the reaction Hf(MeCp)2(CH3)* → Hf(MeCp)2* + CH3* on Hf/N-terminated HfN(100) by optB88-vdW//rev-vdW-DF2 (remark: the same calculation in rev-vdW-DF2 missed its lab check) => reaction barrier measured from the adsorbed reactant 0.55 eV
decomposition of surface-bound SiBr2Cl2 to surface-bound SiBr2Cl and Cl on Si-terminated ZrSi2(021) (c < a < b) by rev-vdW-DF2 (remark: this method missed its lab check; DFT didn't follow the whole path) => reaction barrier measured from the adsorbed reactant 0.18 eV, saddle-point energy with respect to the gaseous reactant -0.27 eV
CH2CO* → CH2* + CO* on Rh(100) by rev-vdW-DF2 (remark: this method missed its lab check) => reaction barrier measured from the adsorbed reactant 0.69 eV, saddle-point energy with respect to the gaseous reactant -1.58 eV
reaction Co(iPr-dad)2* → Co(iPr-dad)* + iPr-dad* on Co/Si-terminated CoSi(100) precovered with 5.1 Cl per nm², 1.56 nm² cell, iPr-dad: 1,4-diisopropyl-1,4-diazabutadiene by rev-vdW-DF2 (remark: this method missed its lab check on clean surfaces' barriers; the barrier may be far too high, as the path may not begin at the reactant's lowest pose; the surface itself rearranges; the layer rearranges into a higher form than its reference, and a lower one may exist; a lower path may have been missed; DFT didn't follow the whole path) => reaction barrier measured from the adsorbed reactant 2.52 eV, saddle-point energy with respect to the gaseous reactant 0.61 eV
chlorine loss from adsorbed SiH3Cl (SiH3Cl* → SiH3* + Cl*) on the Si-terminated C54-TiSi2(111) slab carrying 4.4 preadsorbed CH3CH(CH3)O/nm², surface cell area 1.36 nm² by optB88-vdW//rev-vdW-DF2 (remark: the same calculation in rev-vdW-DF2 missed its lab check on clean surfaces' barriers; the surface itself rearranges; the layer rearranges into a lower form than its reference; an adsorbed state may be short-lived; the layer has a lower arrangement that the search missed; the saddle has no imaginary mode on a rigid slab; counts from the reactant's rearranged layer; the top may be too high, as its layer is in a higher form than the reactant's; the search may have missed a lower arrangement of the layer; further bonds break past the saddle) => reaction barrier measured from the adsorbed reactant 0.97 eV
reaction Ru(EtCp)(dmpd)* → Ru(EtCp)* + dmpd* on Ru(0001) precovered with 7.5 NH per nm², 1.59 nm² cell, dmpd: 2,4-dimethylpentadienyl by optB88-vdW//rev-vdW-DF2 (remark: the same calculation in rev-vdW-DF2 missed its lab check on clean surfaces' barriers; the layer has a lower arrangement that the search missed; DFT didn't follow the whole path) => reaction barrier measured from the adsorbed reactant 1.76 eV, saddle-point energy with respect to the gaseous reactant 0.69 eV
reaction NiCp(NO)* → Ni(Cp)* + NO* on Ni/Si-terminated NiSi(111) precovered with 5.2 CH3 per nm², surface cell area 1.16 nm² by r2SCAN+rVV10//rev-vdW-DF2 (remark: the same calculation in rev-vdW-DF2 missed its lab check on clean surfaces' barriers; the layer rearranges into a higher form than its reference, and a lower one may exist; an adsorbed state may be short-lived) => reaction barrier measured from the adsorbed reactant 0.27 eV
the reaction NiCp(NO)* → Ni(Cp)* + NO* on Si-terminated NiSi2(111) precovered with 15.6 Ni per nm², 1.15 nm² cell by rev-vdW-DF2 (remark: this method missed its lab check on clean surfaces' barriers) => reaction barrier measured from the adsorbed reactant 0.95 eV, saddle-point energy with respect to the gaseous reactant -1.63 eV